ZnInGaO4 (R3m), Re on In's site, ordered model, charge +1, 3 unpaired electrons; GGA-PBEsol; Re-O bond length (3 nearest O atoms): 2.05 Å; Re–O bond-stretching force constant (3 nearest O neighbours): 7.7 eV/Å²; distance from Re to each of its 4th through 6th closest O neighbors: 2.05 Å; radial spring constant between rhenium and the 4th to 6th closest oxygen atoms: 7.1 eV/Å²
monoclinic ZrO2, Cl_O–Ga_Zr complex, charge +1, spin 1/2, on the O site with 3 Zr at a mean 2.09 Å, about C1 symmetry, nucleus: Zr with 7 O at 2.06 to 2.37 Å, 2.11 Å from the atom with the most spin; DD-PBE0 on HSE06 geometries (remark: this charge is never the stable one; the isotropic part lacks core polarization); b(⁹¹Zr) (axial hf coupling, A∥ = a + 2b): 0.46 MHz
pristine NiO(100) surface, ligand transfer O* + SF4 → O-SF3* + F*, which hands F to a top Ni atom (originally bonded to 5 O), 1.38 nm² cell; RPBE//r²SCAN+rVV10 (remark: not checked against measurements; a lower path may exist); reaction barrier with respect to the adsorbed reactant: 0.39 eV; ΔE_TS (relative to the separated reactants): 0.60 eV; backward reaction barrier: 0.44 eV; effective barrier, defined as the largest rise from any state to a later state: 0.60 eV
Mo(NH3)(CO)4* decomposition to Mo(NH2)(CO)4* + H* over Mo/N-terminated β-Mo2N(001); RPBE//rev-vdW-DF2 (remark: this method puts whole depositions too far uphill; a ligand is bound by another atom than usual); reaction energy relative to isolated adsorbed species, without coadsorbate interactions: -0.49 eV
α-Ga2O3 (No. 167), Ar_i; DD-RSH-CAM (remark: the guest may have taken a host atom's site); d_min(Ar–Ga), q = +4: 2.33 Å
gaseous Mo(O2CH)3, name: tris(formato)molybdenum; binary-encounter-Bethe (BEB) theory on G0W0 levels//ωB97X-D3(BJ) (remark: not checked against measurements); total ionization cross section at an incident electron energy of 10 eV: 0.148 Å²; total ionization cross section at an incident electron energy of 12 eV: 0.500 Å²; total ionization cross section at an incident electron energy of 15 eV: 2.17 Å²; total ionization cross section at an incident electron energy of 20 eV: 5.74 Å²; total ionization cross section at an incident electron energy of 30 eV: 11.8 Å²; total ionization cross section at an incident electron energy of 50 eV: 17.6 Å²
amorphous In-Zn oxide (In:Zn = 2:1), In atom (with a share of the trapped electrons; neighbours O at 2.09, 2.14, 2.17 and 2.31 Å; nearest metal In at 2.83 Å; 2.7 Å from the defect) at interstitial H (charge -1; as a hydroxyl; nearest metals Zn at 2.4 Å, In at 2.6 Å, In at 2.7 Å, Zn at 2.8 Å and In at 2.9 Å); r²SCAN (remark: such values missed their lab check, which had only other elements; a learned potential made the glass; it may ionize in a larger cell; metals trap two of the electrons, and in HSE06 such forms are almost never as stable as charge +1; includes a lasting rearrangement of the glass); C_Q(¹¹⁵In): -118 MHz; EFG tensor asymmetry: 0.87
S monomer on Al(110); transition-state theory on RPBE with r²SCAN+rVV10's prefactor (remark: the same calculation in r2SCAN+rVV10 missed its lab check on barriers); k_hop per path along the easiest direction (T = 25 °C): 1.6e+06 s⁻¹; k_hop per path along the easiest direction (T = 100 °C): 3e+07 s⁻¹; k_hop per path along the easiest direction (T = 250 °C): 8.8e+08 s⁻¹; k_hop per path along the easiest direction (T = 400 °C): 5.7e+09 s⁻¹
GaAs (F-43m) with F on 6.25% of the As sites (1.4×10²¹ cm⁻³), periodic array of neutral dopants, at the undoped r2SCAN lattice, site symmetry mm2, no spin-orbit coupling; TASK on r²SCAN geometries (remark: not checked against measurements; the host is distorted throughout the cell); doping-induced shift of the lowest level of the split conduction band edge: -2.591 eV; unfolded spectral weight of the lowest component of the split conduction band minimum: 7 %; doping-induced shift of the second-lowest level of the split conduction band edge: 0.138 eV; spectral weight carried by the second-lowest level arising from the conduction-band-edge splitting: 61 %; 3rd-lowest CBM sublevel shift (doped minus undoped): 0.749 eV; percentage spectral weight of the third-lowest split CBM level: 11 %
zircon (ZrSiO4), H_i, net spin 1 μB at charge 0 and 0 μB at charge -1, in a metastable form at charge 0; r²SCAN (remark: one charge is never the lowest (negative U); this method missed its lab check); (0/-) defect level above the top of the valence band: 2.58 eV; (0/-) defect level below the bottom of the conduction band: 2.65 eV
Cl occupying Si sites at the coincidence-lattice interface of tetragonal MoSi2(110) against N-terminated TaN(0001) (WC structure), substituting for Si 1.1 Å from the interface plane, one solute atom per 0.71 nm², matched at 4:9 surface cells, rotated by 0.1°, TaN strained by 2.8% and 2.5%; r²SCAN (remark: not checked against measurements; an idealized interface, with no sites tried inside the TaN; the solute relaxes over 1 Å off that site); energy of the segregated solute minus that of the solute on a substitutional site in bulk MoSi2: -2.40 eV
free-standing (0001) film of hexagonal La2O3, space group P-3m1, 4 cation layers thick, indexed on a 3.9 × 3.9 × 6.1 Å cell, 2×2 cell, with 3 × (O replaced by 2 F) on each face per 53 Å² cell; r²SCAN+rVV10 (remark: not checked against measurements; the film left that phase as it relaxed, and what it became depends on the search; the phase may yet survive in DFT); excess stress per surface in the direction of the 7.86 Å cell edge (positive values tensile): -0.41 N/m; half the slab's total excess 2D stress perpendicular to the 7.86 Å lattice vector (tensile positive): -0.41 N/m; per-face excess shear stress magnitude along the 7.86 Å cell vector: 0.00 N/m
pristine (010) facet of Pnma NiSi (smallest lattice constant b), C atom (bonded to 3 H and C; one of 6 alike) of intact adsorbed W(NtBu)2(NMe2)2, coverage 0.44 per nm²; RPBE ΔSCF on r²SCAN+rVV10 geometries (remark: its lab check passed, but had no case like this; the thin slab distorts; the surface is metastable, as it has a lower form; partly dissociated, with a bond stretched by over 18%; a charge-transfer final state, so the main line may lie higher); E_B(C 1s) (E_F = 0, calibrated to one experimental line): 285.19 eV
Ge(111), with one H on each top Ge atom, etch step (*Ge)SiHCl2 → *GeH + SiCl2(g) (SiCl2 leaving), 1.25 nm² cell; transition-state theory on HSE06-D3(BJ)//r²SCAN+rVV10 with a CCSD(T) cluster correction (remark: r2SCAN+rVV10 missed its lab check on barriers); decadic logarithm of the rate coefficient in s⁻¹ for passage over the barrier at 25 °C: -25.2; decadic logarithm of the rate coefficient in s⁻¹ for passage over the barrier at 250 °C: -8.7; decadic logarithm of the rate coefficient in s⁻¹ for passage over the barrier at 600 °C: 0.0
Zn substituting for Al at the Σ5 (310)[001] symmetric tilt grain boundary in θ-CuAl2, 1.1 solute atoms per nm²; r²SCAN (remark: may include another fault beside the boundary); closest Zn-Cu approach: 2.37 Å; closest Zn-Al approach: 2.63 Å; net Bader charge of the Zn solute atom: -0.31 e; additional expansion perpendicular to the boundary plane vs. the clean boundary: 0.00 Å
the reaction MoH(Cp)* → MoH* + (Cp)* on Si-terminated Mo5Si3(110); optB88-vdW//rev-vdW-DF2 (remark: this method puts whole depositions too far uphill); reaction energy relative to isolated adsorbed species, without coadsorbate interactions: 2.42 eV